Computed values

Calculations on BiCd₄O(BO₃)₃ in Cm with r²SCAN + SOC yield a valence spin splitting of 7 meV, a conduction spin splitting of 49 meV and a conduction spin splitting coefficient α of 0.62 eV Å. With r²SCAN + SOC, we obtain for Tl₂Ca₂US₆ in C2/m a valence spin splitting of 0.00 meV, a valence spin splitting coefficient α of 0.00 eV Å, a conduction spin splitting of 0.00 meV and a conduction spin splitting coefficient α of 0.00 eV Å. Calculations on Cs₂Te₂O₅ in Pbca with r²SCAN + SOC yield a valence spin splitting of 0.00 meV, a valence spin splitting coefficient α of 0.00 eV Å, a conduction spin splitting of 0.00 meV and a conduction spin splitting coefficient α of 0.00 eV Å. Calculations on Ag₃TaBr₂Cl₆ in C2/m with r²SCAN + SOC yield a valence spin splitting of 0.00 meV, a valence spin splitting coefficient α of 0.00 eV Å, a conduction spin splitting of 0.00 meV and a conduction spin splitting coefficient α of 0.00 eV Å. Calculations on C13H11N3O3S in C2 with r²SCAN + SOC yield a valence spin splitting of 0.00 meV and a conduction spin splitting of 0.00 meV. With r²SCAN + SOC, we obtain for Hf₃Pd₄Bi₄ in I4̄2m a valence spin splitting of 30 meV, a valence spin splitting coefficient α of 0.54 eV Å, a conduction spin splitting of 11 meV and a conduction spin splitting coefficient α of 0.54 eV Å. Calculations on GaPO₂S₂ in P1 with r²SCAN + SOC yield a valence spin splitting of 0.00 meV and a conduction spin splitting of 7 meV. With r²SCAN + SOC, we obtain for C₈H₁₅ClN₂O in P1̄ a valence spin splitting of 0.00 meV, a valence spin splitting coefficient α of 0.00 eV Å, a conduction spin splitting of 0.00 meV and a conduction spin splitting coefficient α of 0.00 eV Å. With r²SCAN + SOC, we obtain for Tl₂Mg₃Br₈ in C2/m a valence spin splitting of 0.00 meV, a valence spin splitting coefficient α of 0.00 eV Å, a conduction spin splitting of 0.00 meV and a conduction spin splitting coefficient α of 0.00 eV Å. With r²SCAN + SOC, we obtain for double perovskite barium magnesium tungstate in Fm3̄m a valence spin splitting of 0.00 meV, a valence spin splitting coefficient α of 0.00 eV Å, a conduction spin splitting of 0.00 meV and a conduction spin splitting coefficient α of 0.00 eV Å. With r²SCAN + SOC, we obtain for PbHg₂O₄ in C2/m a valence spin splitting of 0.00 meV, a valence spin splitting coefficient α of 0.00 eV Å, a conduction spin splitting of 0.00 meV and a conduction spin splitting coefficient α of 0.00 eV Å. With r²SCAN + SOC, we obtain for C10H10O6 in C2/c a valence spin splitting of 0.00 meV, a valence spin splitting coefficient α of 0.00 eV Å, a conduction spin splitting of 0.00 meV and a conduction spin splitting coefficient α of 0.00 eV Å. Calculations on RbTl₃(SeO₄)₂ in P3̄m1 with r²SCAN + SOC yield a valence spin splitting of 0.00 meV, a valence spin splitting coefficient α of 0.00 eV Å, a conduction spin splitting of 0.00 meV and a conduction spin splitting coefficient α of 0.00 eV Å. With r²SCAN + SOC, we obtain for Pa(SO₄)₂F in P3̄m1 a valence spin splitting of 0.00 meV, a valence spin splitting coefficient α of 0.00 eV Å, a conduction spin splitting of 0.00 meV and a conduction spin splitting coefficient α of 0.00 eV Å. Calculations on ordered Sr₃Sb₀.₅P₁.₅ in P2₁/m with r²SCAN + SOC yield a valence spin splitting of 0.00 meV, a valence spin splitting coefficient α of 0.00 eV Å, a conduction spin splitting of 0.00 meV and a conduction spin splitting coefficient α of 0.00 eV Å. Calculations on La₄O₄SeS₂ in Amm2 with r²SCAN + SOC yield a valence spin splitting of 7 meV, a valence spin splitting coefficient α of 0.12 eV Å, a conduction spin splitting of 0.00 meV and a conduction spin splitting coefficient α of 0.13 eV Å. With r²SCAN + SOC, we obtain for C₄₀H₂₆Br₂ in C2 a valence spin splitting of 0.00 meV and a conduction spin splitting of 0.00 meV. Calculations on Ag2TeO4 in C2/c with r²SCAN + SOC yield a valence spin splitting of 0.00 meV, a valence spin splitting coefficient α of 0.00 eV Å, a conduction spin splitting of 0.00 meV and a conduction spin splitting coefficient α of 0.00 eV Å. Calculations on Sr₂MgO₂Cl₂ in I4/mmm with r²SCAN + SOC yield a valence spin splitting of 0.00 meV, a valence spin splitting coefficient α of 0.00 eV Å, a conduction spin splitting of 0.00 meV and a conduction spin splitting coefficient α of 0.00 eV Å. With r²SCAN + SOC, we obtain for Ta₃SCl₇ in Cm a valence spin splitting of 20 meV, a conduction spin splitting of 11 meV and a conduction spin splitting coefficient α of 0.17 eV Å. With r²SCAN + SOC, we obtain for NaBa₄Ga₂B₈O₁₈Br₃ in P4₂nm a valence spin splitting of 0.00 meV and a conduction spin splitting of 0.00 meV. With r²SCAN + SOC, we obtain for Ac₅Bi₂O₁₀Cl in C2/m a valence spin splitting of 0.00 meV, a valence spin splitting coefficient α of 0.00 eV Å, a conduction spin splitting of 0.00 meV and a conduction spin splitting coefficient α of 0.00 eV Å. Calculations on BaSr(CN₂)I₂ in Cm with r²SCAN + SOC yield a valence spin splitting of 0.00 meV and a conduction spin splitting of 0.00 meV. Calculations on NaAs4O6Br in Pnma with r²SCAN + SOC yield a valence spin splitting of 0.00 meV, a valence spin splitting coefficient α of 0.00 eV Å, a conduction spin splitting of 0.00 meV and a conduction spin splitting coefficient α of 0.00 eV Å. Calculations on SrCdZnO₃ in P2₁/m with r²SCAN + SOC yield a valence spin splitting of 0.00 meV, a valence spin splitting coefficient α of 0.00 eV Å, a conduction spin splitting of 0.00 meV and a conduction spin splitting coefficient α of 0.00 eV Å. With r²SCAN + SOC, we obtain for Bi2AsS2 in C2/m a valence spin splitting of 0.00 meV, a valence spin splitting coefficient α of 0.00 eV Å, a conduction spin splitting of 0.00 meV and a conduction spin splitting coefficient α of 0.00 eV Å. Calculations on Ag₃B₆O₁₀I in Pnma with r²SCAN + SOC yield a valence spin splitting of 0.00 meV, a valence spin splitting coefficient α of 0.00 eV Å, a conduction spin splitting of 0.00 meV and a conduction spin splitting coefficient α of 0.00 eV Å. With r²SCAN + SOC, we obtain for NH₄NaPO₃F·H₂O in Pc a valence spin splitting of 0.00 meV and a conduction spin splitting of 0.00 meV. Calculations on KLiBe₂Cl₆ in R3̄ with r²SCAN + SOC yield a valence spin splitting of 0.00 meV, a valence spin splitting coefficient α of 0.00 eV Å, a conduction spin splitting of 0.00 meV and a conduction spin splitting coefficient α of 0.00 eV Å. With r²SCAN + SOC, we obtain for RbNaZrS₃ in C2/c a valence spin splitting of 0.00 meV, a valence spin splitting coefficient α of 0.00 eV Å, a conduction spin splitting of 0.00 meV and a conduction spin splitting coefficient α of 0.00 eV Å. With r²SCAN + SOC, we obtain for LiAgBr₄ in C2/c a valence spin splitting of 0.00 meV, a valence spin splitting coefficient α of 0.00 eV Å, a conduction spin splitting of 0.00 meV and a conduction spin splitting coefficient α of 0.00 eV Å. Calculations on Fr₂RbTlCl₆ in Fm3̄m with r²SCAN + SOC yield a valence spin splitting of 0.00 meV, a valence spin splitting coefficient α of 0.00 eV Å, a conduction spin splitting of 0.00 meV and a conduction spin splitting coefficient α of 0.00 eV Å.